Calculated properties

formula & space group & theory & remark & total magnetic moment per atom [μ_B/atom] \\
\hline
rhombohedral Au3Bi2Cs3 & R-3m & r2SCAN & - & 0.0 \\
monoclinic Rh3Tl2Y & C2/m & r2SCAN & - & 0.0 \\
tetragonal LiSe2Y & I41/amd & r2SCAN & - & 0.0 \\
BiCu2O4 & I41/a & r²SCAN+rVV10 & - & 0.0 \\
hexagonal AcCl2H & P63/mmc & HSE06 & - & 0.0 \\
L10 NiPd & P4/mmm & r2SCAN & - & 0.6 \\
monoclinic Ce3NiSb6 & C2/m & r2SCAN & - & 0.1 \\
HfTiV4 & F-43m & PBE & - & 0.0 \\
tetragonal Cl5Cs3Fe & I4/mcm & r²SCAN+U+rVV10 & the magnetic order is undecided & 0.4 \\
Eu2Ir2AsP & Pmc21 & r2SCAN & - & 2.2 \\
tetragonal AsMnPb & P4/nmm & r2SCAN & - & 0.0 \\
tetragonal Ca7Cl2Se6 & P4/mmm & r²SCAN+rVV10 & - & 0.0 \\
tetragonal ClF4Rb & I4/mcm & r2SCAN & - & 0.0 \\
monoclinic AgAl2La2Si & C2/m & r2SCAN & - & 0.0 \\
tetragonal KMgSb & P4/nmm & HSE06 & - & 0.0 \\
fergusonite-type europium orthoniobate & - & r2SCAN & the magnetic order is undecided & 1.0 \\
SrMnO2 & P63mc & r2SCAN & - & 0.0 \\
orthorhombic Al4Pt4Y3 & Immm & PBE & - & 0.0 \\
MgTiNi2Bi2 & P-4m2 & r2SCAN & - & 0.0 \\
Li2V4O11 & C2/m & r²SCAN+rVV10 & - & 0.0 \\
cubic C6Cs2FeLiN6 & Fm-3m & r2SCAN & - & 0.1 \\
La2TiO4S & P4/nmm & r²SCANh & - & 0.0 \\
rhombohedral PbNb2O6 & R3m & HSE06 & - & 0.0 \\
orthorhombic CrO3Sr2 & Immm & PBE & - & 0.0 \\